Simulation summary

Task: estimate the r²SCAN result for the (10-14) face of ZrLaN2 (R-3m) (remark: on (10−14), O next to La and Zr, H to N).
Answer: E_ads(dissociated H2O, adjacent fragments, r2SCAN) -1.63 eV

Task: estimate the r²SCAN result for the (212) face of Hf7N8 (P-1) (remark: on (212), O next to Hf, H to N).
Answer: E_ads(dissociated H2O, adjacent fragments, r2SCAN) -1.62 eV

Q: What does r²SCAN give for the (023) surface of Zr4BN2 (Cmcm) (remark: on (023), O next to Zr, H to B and Zr)?
A: The E_ads(dissociated H2O, adjacent fragments, r2SCAN) is -2.83 eV.

Task: estimate the r²SCAN result for the (211) face of TiHf2Si2 (P4/mbm) (remark: on (211), next to Hf and Ti).
Answer: E_ads(dissociated H2O, adjacent fragments, r2SCAN) -3.49 eV

Task: estimate the r²SCAN result for the (010) face of Sn3Co2Fe (Pmma) (remark: on the FeCo2Sn side of (010), next to Co and Fe).
Answer: E_ads(dissociated H2O, adjacent fragments, r2SCAN) -1.27 eV

Q: What does r²SCAN give for the (0001) surface of TiWNi6 (P-6m2) (remark: on the TiNi3 side of (0001), O next to Ti, H to Ni)?
A: The E_ads(dissociated H2O, adjacent fragments, r2SCAN) is -1.80 eV.

Q: What does r²SCAN give for the (110) face of CsCl-type CoFe (remark: on (110), next to Co and Fe)?
A: The E_ads(dissociated H2O, adjacent fragments, r2SCAN) is -1.03 eV.

Q: What does r²SCAN give for the (101) face of L10-ordered GaMn (remark: on (101), O next to Ga and Mn, H to Mn)?
A: The E_ads(dissociated H2O, adjacent fragments, r2SCAN) is -0.76 eV.

Task: estimate the r²SCAN result for the (11-23) face of V3N2 (R-3c) (remark: on (11−23), O next to V, H to N).
Answer: E_ads(dissociated H2O, adjacent fragments, r2SCAN) -2.05 eV

Task: estimate the r²SCAN result for the (110) face of ZrScN2 (P4/mmm) (remark: on (110), O next to Zr, H to N).
Answer: E_ads(dissociated H2O, adjacent fragments, r2SCAN) -0.96 eV

Task: estimate the r²SCAN result for the (111) surface of Zr4Rh2N (Fd-3m) (remark: on the Zr3N side of (111), O next to Zr, H to N).
Answer: E_ads(dissociated H2O, adjacent fragments, r2SCAN) -2.22 eV

Q: What does r²SCAN give for the (101) surface of FeAl (P4/mmm) (remark: on (101), O next to Al, H to Fe)?
A: The E_ads(dissociated H2O, adjacent fragments, r2SCAN) is -1.22 eV.

Task: estimate the r²SCAN result for the (110) face of RuNiLiSi (F-43m) (remark: on (110), O next to Li and Ni, H to Ru).
Answer: E_ads(dissociated H2O, adjacent fragments, r2SCAN) -1.50 eV

Task: estimate the r²SCAN result for the (311) face of TiSi2-type titanium digermanide (remark: on (311), O next to Ti, H to Ge).
Answer: E_ads(dissociated H2O, adjacent fragments, r2SCAN) -1.29 eV

Task: estimate the r²SCAN result for the (101) surface of YCoGe (Pnma) (remark: on (101), next to Co and Y).
Answer: E_ads(dissociated H2O, adjacent fragments, r2SCAN) -2.24 eV

Task: estimate the r²SCAN result for the (010) face of InPtCa (Pnma) (remark: on (010), O next to Ca, H to Pt).
Answer: E_ads(dissociated H2O, adjacent fragments, r2SCAN) -1.86 eV

Task: estimate the r²SCAN result for the (0001) face of ordered Hf0.75Zr0.125Ti0.125 (P-6m2) (remark: on the Hf3Ti side of (0001), O next to Hf and Ti, H to Hf).
Answer: E_ads(dissociated H2O, adjacent fragments, r2SCAN) -3.76 eV

Task: estimate the r²SCAN result for the (10-10) face of In3AuPd5 (P63/mcm) (remark: on the Pd side of (10−10), O next to In and Pd, H to Pd).
Answer: E_ads(dissociated H2O, adjacent fragments, r2SCAN) -0.41 eV

Q: What does r²SCAN give for the (112) surface of La2Ni4GeSb3 (P4mm) (remark: on the NiGe side of (112), O next to La, H to La and Ni)?
A: The E_ads(dissociated H2O, adjacent fragments, r2SCAN) is -1.52 eV.

Q: What does r²SCAN give for the (112) face of In2PdBaGe (I4mm) (remark: on the Pd side of (112), O next to Ba and In, H to Pd)?
A: The E_ads(dissociated H2O, adjacent fragments, r2SCAN) is -0.85 eV.

Task: estimate the r²SCAN result for the (113) surface of Fe3Ni6Ga (P21/m) (remark: on (113), next to Fe and Ni).
Answer: E_ads(dissociated H2O, adjacent fragments, r2SCAN) -1.63 eV

Task: estimate the r²SCAN result for the (130) face of Ti6NiN4 (Cmcm) (remark: on (130), O next to Ti, H to Ni and Ti).
Answer: E_ads(dissociated H2O, adjacent fragments, r2SCAN) -3.31 eV

Task: estimate the r²SCAN result for the (111) surface of L12 TiCo3 (Pm-3m) (remark: on (111), O next to Ti, H to Co).
Answer: E_ads(dissociated H2O, adjacent fragments, r2SCAN) -2.14 eV

Q: What does r²SCAN give for the (100) face of TaTi3N (Pm-3m) (remark: on the TiTa side of (100), next to Ta and Ti)?
A: The E_ads(dissociated H2O, adjacent fragments, r2SCAN) is -3.17 eV.

Task: estimate the r²SCAN result for the (10-10) face of Ti2P (P-62m) (remark: on (10−10), next to Ti).
Answer: E_ads(dissociated H2O, adjacent fragments, r2SCAN) -3.94 eV

Q: What does r²SCAN give for the (010) surface of GdIr (Cmcm) (remark: on (010), next to Gd and Ir)?
A: The E_ads(dissociated H2O, adjacent fragments, r2SCAN) is -2.44 eV.

Task: estimate the r²SCAN result for the (112) face of CoMo2B2 (Immm) (remark: on (112), nearest to B and Mo).
Answer: E_ads(dissociated H2O, adjacent fragments, r2SCAN) -1.62 eV

Q: What does r²SCAN give for the (100) face of Zr3YN4 (Pm-3m) (remark: on the ZrN side of (100), O next to Zr, H to N)?
A: The E_ads(dissociated H2O, adjacent fragments, r2SCAN) is -1.21 eV.

Q: What does r²SCAN give for the (111) face of Zn3Ta3C (Fd-3m) (remark: on the Zn side of (111), O next to Ta and Zn, H to Ta)?
A: The E_ads(dissociated H2O, adjacent fragments, r2SCAN) is -2.89 eV.

Q: What does r²SCAN give for the (110) face of ordered Mg0.5Zn0.5Ag (Fm-3m) (remark: on (110), O next to Mg and Zn, H to Ag and Mg)?
A: The E_ads(dissociated H2O, adjacent fragments, r2SCAN) is -0.85 eV.

Task: estimate the r²SCAN result for the (110) face of ordered Hf0.5Ti0.5N (P4/mmm) (remark: on (110), O next to Hf, H to N).
Answer: E_ads(dissociated H2O, adjacent fragments, r2SCAN) -1.00 eV

Q: What does r²SCAN give for the (001) face of Au2PdTi (Pmmn) (remark: on (001), O next to Ti, H to Au, Pd and Ti)?
A: The E_ads(dissociated H2O, adjacent fragments, r2SCAN) is -0.88 eV.